Within r2SCAN, orthorhombic Y4AlSn3 [Pmm2, #25] is found to have a volume of 27.0 Å³ per atom.

Within r2SCAN+U, monoclinic Na3Cr(CO3)(PO4) [P21/m, #11] is found to have a volume of 11.8 Å³ per atom.

orthorhombic MnPdAs [Pnma, #62] was studied in r2SCAN, where its volume equals 16.0 Å³ per atom.

Within r2SCAN+rVV10, monoclinic BaCeNiSe4 [P21/m, #11] is found to have a volume of 26.0 Å³ per atom.